Crystal & System & Functional & Remark & Stable charge state q at E$_{F}$ = E$_{V}$ (amorphous Al$_{2}$O$_{3}$) [e] & q(E$_{F}$ = E$_{CBM}$), a-Al$_{2}$O$_{3}$ [e] \\
\hline
an O vacancy with added Cl near the interface of amorphous Al2O3 on amorphous SiO2 & 1.2 Å into the amorphous Al2O3 from interface 1 & TASK & one site in one model; shallow levels aren't counted; includes a wider rearrangement of the stack & 1 & -1 \\